DFT results

Formula, Space group, System, Method, Remark, Result
tetragonal CuCdGe2As4, I-4, "(001) biaxial strain, ε = +2.4%", DFT (PBEsol), -, strain energy 5.553 meV atom⁻¹; half-trace of the in-plane stress tensor (compression negative) 1.510 GPa
triclinic Ag3AuCd2O8, P-1, "(010) biaxial strain, ε = -2.4%", DFT (PBEsol), -, strain energy 8.584 meV atom⁻¹; half-trace of the in-plane stress tensor (compression negative) -4.543 GPa
TlCuO2, P63/mmc, +3% biaxial strain in the (0001) plane, r2SCAN meta-GGA, doubtful, strain energy 10.12 meV atom⁻¹
monoclinic AgSe2O5, C2/c, "(001) biaxial strain, ε = -3%", rev-vdW-DF2, -, strain energy 6.123 meV atom⁻¹; half-trace of the in-plane stress tensor (compression negative) -2.060 GPa
monoclinic tungstia, P2_1/c, "(010) biaxial strain, ε = +1.5%", SevenNet-l3i5 (machine-learned potential), -, strain energy 4.989 meV atom⁻¹; half-trace of the in-plane stress tensor (compression negative) 4.043 GPa
trigonal Sr3Ag2Zn2Sb4, P-3m1, shear strain of +6.75% between the [1-100] and [0001] directions, PET-OMAD-S (machine-learned potential), -, strain energy 6.598 meV atom⁻¹; τ_shear 1.224 GPa
orthorhombic CeRu2CP, Cmcm, "(001) biaxial strain, ε = +1.5%", r2SCAN meta-GGA, -, strain energy 6.886 meV atom⁻¹; half-trace of the in-plane stress tensor (compression negative) 4.916 GPa
orthorhombic RuIrNi2Al4, Pmm2, "(001) biaxial strain, ε = +0.75%", r2SCAN meta-GGA, -, strain energy 1.715 meV atom⁻¹; half-trace of the in-plane stress tensor (compression negative) 2.898 GPa
tetragonal PtPd3Ni4, I4/mmm, "(001) biaxial strain, ε = +3%", EAM (force field), -, strain energy 6.892 meV atom⁻¹; half-trace of the in-plane stress tensor (compression negative) 2.524 GPa
rhombohedral Fe3Si2, R-3m, "-2.25% biaxial strain in (0001), no Poisson relaxation", DFT (PBEsol), doubtful, strain energy 22.79 meV atom⁻¹
monoclinic V2OH2F2, C2/c, shear strain of +1.2% between the [010] and [001] directions, MACE-MPA-0 (machine-learned potential), -, strain energy -0.024 meV atom⁻¹; τ_shear 0.324 GPa
tetragonal ordered CoGa0.8Al0.2, P4/mmm, -1.5% [110] uniaxial strain, PET-OMat-S (machine-learned potential), -, strain energy 1.387 meV atom⁻¹; uniaxial tensile stress (negative in compression) -2.377 GPa
Cr2Ir, Cmcm, -3% biaxial strain in the (001) plane, r2SCAN meta-GGA, -, strain energy 21.54 meV atom⁻¹; half-trace of the in-plane stress tensor (compression negative) -8.312 GPa
TaNb2Mo8, C2/m, "+2% biaxial strain in the (001) plane, other dimensions held", PET-OMat-S (machine-learned potential), -, strain energy 19.86 meV atom⁻¹; half-trace of the in-plane stress tensor (compression negative) 9.277 GPa
wolframite-type magnesium wolframate, -, "+1% biaxial strain in (001), no Poisson relaxation", r²SCAN+rVV10, -, strain energy 1.929 meV atom⁻¹; half-trace of the in-plane stress tensor (compression negative) 3.351 GPa
monoclinic Ti4Co2AgIn4, P2/m, "+2.4% biaxial strain in (001), no Poisson relaxation", SevenNet-l3i5 (machine-learned potential), -, strain energy 11.64 meV atom⁻¹; half-trace of the in-plane stress tensor (compression negative) 4.023 GPa
Hg5ZnS2Te4, P3m1, -1% uniaxial strain along [1-100], DFT (PBEsol), -, strain energy 0.334 meV atom⁻¹; uniaxial tensile stress (negative in compression) -0.370 GPa
rhombohedral ScSb3Se6, R-3m, "(0001) biaxial strain, ε = +0.5%", r²SCAN+rVV10, -, strain energy 0.404 meV atom⁻¹; half-trace of the in-plane stress tensor (compression negative) 0.520 GPa
orthorhombic PtPd7, Cmmm, +1.5% [001] uniaxial strain, EAM (force field), -, strain energy 0.982 meV atom⁻¹; uniaxial tensile stress (negative in compression) 1.422 GPa
AuBe5-type UNi5, -, "+3% biaxial strain in (001), no Poisson relaxation", r2SCAN meta-GGA, -, strain energy 29.73 meV atom⁻¹; half-trace of the in-plane stress tensor (compression negative) 11.78 GPa
orthorhombic TaWCo6, Pmm2, "(001) biaxial strain, ε = +2%", EAM (force field), -, strain energy 7.658 meV atom⁻¹; half-trace of the in-plane stress tensor (compression negative) 4.895 GPa
Ta2GaC MAX phase, P6_3/mmc, "(0001) biaxial strain, ε = +1%", PET-MAD-S 1.6 (machine-learned potential), -, strain energy 2.183 meV atom⁻¹; half-trace of the in-plane stress tensor (compression negative) 2.380 GPa
Hg2Cd3Se4Te, Imm2, -2% biaxial strain in the (100) plane, Stillinger-Weber (force field), -, strain energy 6.444 meV atom⁻¹; half-trace of the in-plane stress tensor (compression negative) -1.800 GPa
rhombohedral InGaMgO4, R3m, "(0001) biaxial strain, ε = +1.6%", revTPSS, -, strain energy 4.362 meV atom⁻¹; half-trace of the in-plane stress tensor (compression negative) 3.961 GPa
Ta2V3W, R-3m, -2% biaxial strain in the (11-20) plane, DFT-LDA, -, strain energy 13.57 meV atom⁻¹; half-trace of the in-plane stress tensor (compression negative) -7.591 GPa
monoclinic C2H12F6N6Ti, C2/m, "+2.4% biaxial strain in (001), no Poisson relaxation", r²SCAN+D3(BJ), -, strain energy 2.778 meV atom⁻¹; half-trace of the in-plane stress tensor (compression negative) 1.811 GPa
In7GaSe4S4, P3m1, +1.5% uniaxial strain along [0001], PET-OMat-S+D3(BJ) (machine-learned potential), -, strain energy 0.640 meV atom⁻¹; uniaxial tensile stress (negative in compression) 0.473 GPa
rhombohedral Mo3S4, R-3, shear strain of +1.5% between the [11-20] and [0001] directions, MACE-MPA-0 (machine-learned potential), -, strain energy 0.266 meV atom⁻¹; τ_shear 0.307 GPa
rutile GeO2, P42/mnm, +1% uniaxial strain along [100], PET-OMat-S (machine-learned potential), -, strain energy 0.448 meV atom⁻¹; uniaxial tensile stress (negative in compression) 1.715 GPa
Au2InBi2, P21/m, -0.8% biaxial strain in the (100) plane, SevenNet-0 (machine-learned potential), doubtful: it relaxed to a cell whose proportions differ from the given one's by over 8%, strain energy 0.387 meV atom⁻¹; half-trace of the in-plane stress tensor (compression negative) -0.274 GPa
Si7C, Pm, +2% biaxial strain in the (100) plane, MACE-MPA-0 (machine-learned potential), -, strain energy 6.992 meV atom⁻¹; half-trace of the in-plane stress tensor (compression negative) 3.104 GPa
orthorhombic ordered HgSe0.125Te0.875, Pmm2, "(001) biaxial strain, ε = -1.2%", DFT (PBEsol), -, strain energy 1.145 meV atom⁻¹; half-trace of the in-plane stress tensor (compression negative) -0.462 GPa